Computed values

2H-tungsten disulfide (#194), substitutional molybdenum on the tungsten site neighboring substitutional carbon on the sulfur site, 2H polytype, at the measured lattice, charge 0, Cs symmetry, local vibrational mode: the 2nd highest of 5; PBEsol; harm. freq. 635 cm⁻¹
SiCl2I2(ads) on CoSi2(110) with Co/Si termination; r²SCAN+rVV10//rev-vdW-DF2 (remark: the same calculation in rev-vdW-DF2 missed its lab check); adsorption energy (negative values indicate binding) -1.07 eV; formation energy (gas-phase reference states: HCl, SiH4, HI, H2) -4.05 eV
amorphous oxide of In and Zn in the atomic ratio 1:3, H atom (of a hydroxyl; nearest O at 0.971 and 2.02 Å; its O has Zn at 2.01 Å (which has 4 O), Zn at 2.01 Å (5 O), Zn at 2.04 Å (4 O)) at interstitial H (charge +1; as a hydroxyl; nearest metals Zn at 2.2 Å, Zn at 2.3 Å, Zn at 2.5 Å, Zn at 2.7 Å and Zn at 2.7 Å); HSE06 on r²SCAN geometries (remark: such values missed their lab check, which had only other elements; a learned potential made the glass); ²H quadrupole coupling constant C_Q 0.280 MHz; asymmetry parameter of the nuclear quadrupole interaction 0.04
non-polar orthorhombic (Pbcn) HfO2 with Y on 3.12% of the cation sites and V on 3.12% of the cation sites, stress-free, one quasi-random Hf30YVO64 cell; LDA (remark: not checked against measurements); shortest lattice parameter of the pseudocubic cell 4.886 Å; middle pseudocubic lattice parameter 5.135 Å; longest edge of the pseudocubic cell 5.632 Å